heavily C-doped InAlP2 (P-4m2) with 6.25% substitution on the Al sublattice (6.8×10²⁰ cm⁻³) (ordered alloy, neutral dopant supercell, cell not relaxed after doping (undoped r2SCAN lattice), m site, no spin-orbit) was studied in TASK on r2SCAN geometries (remark: not checked against measurements; another form is close in energy, and other methods may prefer it), where its calculated mean energy of the minority-spin C p level in the gap (above the valence band edge) equals 1.57 eV, its calculated bottom of the minority-spin C p level in the gap (above the valence band edge) equals 1.51 eV, its calculated top of the minority-spin C p level in the gap (above the valence band edge) equals 1.64 eV, its filling of the minority-spin C p level in the gap equals 0.0 % and its share on C of the minority-spin C p level in the gap equals 35 %.